{"compound": "lithium stannate", "space_group": "Cmc21, no. 36", "method": "mBJ", "orientationally averaged effective hole mass (harmonic average) [mₑ]": 2.027}
{"compound": "thallium tin lead sulfide (Tl2SnPbS3)", "space_group": "Cm, no. 8", "method": "PET-MAD-S 1.6 (machine-learned potential)", "V/N [A^3/atom]": 28.3}